Calculated properties

Crystal	System	Functional	Remark	Energy of mixing from Ti2MoS6 and Nb2MoS6 as such sheets [meV/atom]
MoNbS6Ti	atomically thin sheet	WC	doubtful: it includes the strain energy of another functional's geometry	12.13